Calculations on nickel replacing gallium in hexagonal gallium nitride (charge -1, spin 1, about C1 symmetry, nucleus: Ga with 4 N at 1.90 to 1.96 Å, 3.15 Å from the atom with the most spin) with PBEsol on HSE06 geometries (remark: the isotropic part lacks core polarization) yield an A_iso(⁶⁹Ga) of 18.0 MHz and a dipolar hyperfine coupling T(⁶⁹Ga) (A∥ = A_iso + 2T) of 1.21 MHz.

With DD-PBE0 on HSE06 geometries, we obtain for arsenic replacing oxygen in β-gallium(III) oxide (charge 0, spin 1/2, on the O site with 3 Ga at a mean 1.91 Å, about Cs symmetry, nucleus: Ga with 6 O at 1.94 to 2.09 Å, 4.46 Å from the atom with the most spin, mean of 2 alike) (remark: this charge is never the stable one; the isotropic part lacks core polarization) an A_iso(⁶⁹Ga) of 24.2 MHz and a dipolar hyperfine coupling T(⁶⁹Ga) (A∥ = A_iso + 2T) of 2.10 MHz.

Calculations on antimony replacing gallium in monoclinic IGZO (P2/m) (Ga and Zn ordered in rows, charge +1, spin 1/2, about Cs symmetry, nucleus: Ga with 5 O at 1.85 to 2.24 Å, 3.43 Å from the atom with the most spin, mean of 2 alike) with PBEsol on HSE06 geometries (remark: this charge is never the stable one; the isotropic part lacks core polarization) yield an A_iso(⁶⁹Ga) of 148 MHz and a dipolar hyperfine coupling T(⁶⁹Ga) (A∥ = A_iso + 2T) of 4.89 MHz.

With HSE06, we obtain for fluorine replacing arsenic in zincblende gallium arsenide (charge +1, spin 1/2, about Cs symmetry, nucleus: Ga with 4 As at 2.45 to 2.47 Å, 4.06 Å from the atom with the most spin) (remark: this charge is never the stable one; the isotropic part lacks core polarization) an A_iso(⁶⁹Ga) of 103 MHz and a dipolar hyperfine coupling T(⁶⁹Ga) (A∥ = A_iso + 2T) of 4.98 MHz.